First-principles data

| Formula | Symmetry | System | Theory | Remark | Result |
|---|---|---|---|---|---|
| Ba2LaTi2O7 | I4/mmm | neutral O vacancy (site 2 of 3), 24-atom cell | HSE12 | - | density of states within about 0.4 eV of the Fermi level 0.241 states/eV per atom |
| Ir₃Ge | I4/mcm, No. 140 | neutral Ge vacancy defect, calculated in a cell of 32 atoms | r2SCAN | - | density of states within about 0.4 eV of the Fermi level 0.771 states/eV per atom |
| Sr₄SbAs | P4/mmm, No. 123 | - | PBEsol | - | density of states within about 0.4 eV of the Fermi level 0.536 states/eV per atom |
| Rh₂Ni₅Al₇ | P2/m, No. 10 | neutral Al-on-Ni antisite (site 2 of 3), calculated in a cell of 28 atoms | r2SCAN | - | density of states within about 0.4 eV of the Fermi level 0.382 states/eV per atom |
| Hf₂FeCu | Fm3̄m, No. 225 | neutral Hf-on-Fe antisite, calculated in a cell of 32 atoms | r2SCAN+rVV10 | - | density of states within about 0.4 eV of the Fermi level 0.712 states/eV per atom; net spin moment of the cell 0.034 μB; largest spin moment on one atom 1.500 μB |
| Pt₂Sn₃ | P6₃/mmc, No. 194 | Lu dopant on a Sn site (10-fold site), 16.7% Lu substitution | r2SCAN | - | density of states within about 0.4 eV of the Fermi level 0.272 states/eV per atom |
| CaScS₂ | R3̄m, No. 166 | Cd dopant on a Ca site, substituted fraction x = 1/7 | r2SCAN | - | density of states within about 0.4 eV of the Fermi level 0.444 states/eV per atom |
| Rh2NiInB | P4/mmm | - | r2SCAN+rVV10 | - | density of states within about 0.4 eV of the Fermi level 0.349 states/eV per atom |
| Ti₂CoNiSi₂ | Pmc2₁, No. 26 | - | r2SCAN+rVV10 | - | density of states within about 0.4 eV of the Fermi level 0.666 states/eV per atom |
| Au₂PdSn | I4̄m2, No. 119 | Cd dopant on a Pd site, substituted fraction x = 1/8 | vdW-DF2 | doubtful | density of states within about 0.4 eV of the Fermi level 0.408 states/eV per atom |
| ZrPd14Au | P4/mmm | - | HISS | - | density of states within about 0.4 eV of the Fermi level 0.715 states/eV per atom |
| MgPd3In3 | R-3m | neutral Mg-on-In antisite, 28-atom cell | r2SCAN | - | density of states within about 0.4 eV of the Fermi level 0.374 states/eV per atom |
| Ti3TaAl2N2 | P3m1 | S substituting for N (next to 3 Ta and 3 Ti), 1 in 8 | r2SCAN+D3(BJ) | - | density of states within about 0.4 eV of the Fermi level 0.436 states/eV per atom |
| MoPt6Pd | P4/mmm | neutral Mo vacancy, 32-atom cell | HSE06 | - | density of states within about 0.4 eV of the Fermi level 0.773 states/eV per atom |
| Zr2RhNiCu2In2 | P-4m2 | neutral Ni-on-Cu antisite (site 1 of 2), 32-atom cell | r2SCAN | - | density of states within about 0.4 eV of the Fermi level 0.561 states/eV per atom |
| MnNiSn | F4̄3m, No. 216 | Al dopant on a Ni site, substituted fraction x = 1/8 | r2SCAN | doubtful | density of states within about 0.4 eV of the Fermi level 0.445 states/eV per atom |
| BaRu₂AsP | I4mm, No. 107 | neutral P self-interstitial, calculated in a cell of 25 atoms | HSE06 | - | density of states within about 0.4 eV of the Fermi level 0.245 states/eV per atom |
| delafossite PdCoO₂ | R3̄m, No. 166 | neutral C at an interstitial site, calculated in a cell of 28 atoms | PBEsol | - | density of states within about 0.4 eV of the Fermi level 0.308 states/eV per atom |
| C16 Al₂Cu | - | Ta dopant on a Cu site, 25% Ta substitution | HSE06 | - | density of states within about 0.4 eV of the Fermi level 0.316 states/eV per atom |
| ScPd14Au | P4/mmm | neutral Pd vacancy (site 2 of 5), 32-atom cell | r2SCAN+SOC | - | density of states within about 0.4 eV of the Fermi level 1.205 states/eV per atom |
| RhPtPdSn | Pmmm, No. 47 | - | r2SCAN+SOC | - | density of states within about 0.4 eV of the Fermi level 0.744 states/eV per atom |
| Y₄CNO₂ | I4/mmm, No. 139 | neutral N vacancy defect, calculated in a cell of 32 atoms | MS0 | - | density of states within about 0.4 eV of the Fermi level 0.214 states/eV per atom |
| Ca₂AgGa₃Ge₄ | C222, No. 21 | Sn dopant on a Ga site (4-fold site), substituted fraction x = 1/9 | r2SCAN | - | density of states within about 0.4 eV of the Fermi level 0.280 states/eV per atom |
| Hf₃Ti₂C₅ | Immm, No. 71 | neutral C vacancy defect (site 3 of 3), calculated in a cell of 30 atoms | r2SCAN | - | density of states within about 0.4 eV of the Fermi level 0.167 states/eV per atom |